{"compound": "RbTlIrCl6", "space_group": "P312", "method": "r2SCAN+rVV10", "energy separation to the next valence band of the same spin [eV]": 0.44}